PbBiVO5 (space group P-1), -0.5% uniaxial strain along [001]; r²SCAN; static relative permittivity 22.8
perovskite LaYO₃, at 3 GPa; r²SCAN; static relative permittivity 36.2 [experiment: LaYO3 (Pnma): static permittivity = 29 (film, La2O3 and Y2O3 combined 1:1)]
trigonal InGaAlN₃ (space group P3m1); PBEsol (remark: doubtful); static relative permittivity 11.5
trigonal Rb₂LiRhBr₆ (space group P3̄m1), under uniaxial strain of +3% in the [112̄0] direction; r²SCAN; static relative permittivity 8.0
monoclinic Cd₂Zn₄S₂TeSe₃ (space group C2); PBEsol (remark: doubtful); static relative permittivity 10.7
Fr2K2Br3Cl (space group Pm); PBEsol; static relative permittivity 6.1
tetragonal Mg₂CdZnSe₄ (space group P4̄2m); r²SCAN; static relative permittivity 8.1
wurtzite BeO (space group P63mc), +1% biaxial strain in the (10-10) plane; LDA; static relative permittivity 7.0 [experiment: unstrained BeO (P63mc): static permittivity = 6.5 (298 K)]
orthorhombic Mg₂GeO₄ (space group Cmc2₁); r²SCAN; static relative permittivity 18.3
rhombohedral RbPt₂Se₃ (space group R3̄m); r²SCAN (remark: doubtful); static relative permittivity 10.7
CdSnTeO6 (space group P312); PBEsol; static relative permittivity 11.5
K3Mg2F7 (space group I4/mmm); PBEsol; static relative permittivity 6.9
Ba2AuP (space group Fm-3m), +1.5% biaxial strain in the (111) plane, other dimensions held; r²SCAN; static relative permittivity 34.7
K2Rb2SeTe (space group R3m); PBEsol; static relative permittivity 6.3
orthorhombic Mg₄ZnS₂Se₃ (space group Imm2), -0.75% (001) biaxial strain; r²SCAN; static relative permittivity 7.0
orthorhombic Cs₃RbC₄N₄ (space group Fmm2); PBEsol; static relative permittivity 5.2